Simulation summary

- bixbyite In2O3 [Ia-3], Ga on In's site next to N on O's site, charge 0, spin 1/2, on the In site with 6 O at a mean 2.19 Å, about C1 symmetry, nucleus: In with 5 O at 2.10 to 2.22 Å and 1 N at 2.49 Å, 2.49 Å from the atom with the most spin: r²SCAN on HSE06 geometries (remark: the isotropic part lacks core polarization) ¹¹⁵In isotropic hyperfine constant -224 MHz, axial hyperfine parameter b for indium-115 (with A∥ = a + 2b) 11.9 MHz